Crystal; Space group; Case; Theory; Average distance between Se and its 2 nearest neighbours [Å]
K2PtSeS; #59; 2 + 2 superlattice; LDA; 2.445